Ta<sub>3</sub>W<sub>3</sub>Al<sub>2</sub> (space group #155)
functional: rev-vdW-DF2
remark: doubtful: it includes the strain energy of another functional's geometry
formation energy: -0.09 eV/atom

Sc<sub>2</sub>InS (space group #160)
functional: MACE-MPA-0 (machine-learned potential)
formation energy: -1.14 eV/atom

Ag<sub>3</sub>GeS<sub>4</sub> (space group #31)
functional: r2SCAN
formation energy: -0.25 eV/atom

TaNiTe<sub>2</sub> (space group #53)
functional: rVV10
formation energy: -0.30 eV/atom

Cd<sub>3</sub>In<sub>2</sub>O<sub>6</sub> (space group #160)
functional: HSE06
formation energy: -1.26 eV/atom

YCu<sub>4</sub>Zn<sub>2</sub> (space group #139)
functional: r²SCAN+SOC
remark: doubtful: it includes the strain energy of another functional's geometry
formation energy: -0.24 eV/atom

Ti2Co3NiSi4 (space group C222)
functional: LDA
remark: doubtful: it includes the strain energy of another functional's geometry
formation energy: -0.71 eV/atom

Hf<sub>3</sub>ZrNi<sub>4</sub>Au<sub>2</sub> (space group #38)
functional: r2SCAN
formation energy: -0.60 eV/atom